The recoil ejection of Ga from the surface of reconstructed adsorbate-free β-Ga2O3(010) (PKA: Ga, 4 Ga-O bonds to the surface, depth 0.29 Å below the highest atom, recoil energy 20.55 eV at polar angle 50° from the outward normal, random unblocked azimuth, 1.37 nm² cell, 0 K, single MD trajectory) was studied in r2SCAN molecular dynamics, where its rise of the Ga (at 97.96 fs) equals 3.50 Å, its rise of the Ga (at 117.53 fs) equals 4.01 Å and its rise of the Ga (at 139.33 fs) equals 4.53 Å. The recoil ejection of Ga from the surface of bare GaSb(110) slab (outward normal impulse on the gallium atom, bound to the surface via 3 antimony neighbors and recessed 0.77 Å from the highest atom, recoil energy 5.505 eV, one trajectory in a 1.58 nm² cell at 0 K) was studied in r2SCAN molecular dynamics, where its rise of the Ga (at 14.65 fs) equals 0.56 Å, its rise of the Ga (at 27.32 fs) equals 1.00 Å, its rise of the Ga (at 44.29 fs) equals 1.54 Å, its rise of the Ga (at 62.57 fs) equals 2.07 Å, its rise of the Ga (at 78.45 fs) equals 2.51 Å and its rise of the Ga (at 98.88 fs) equals 3.04 Å.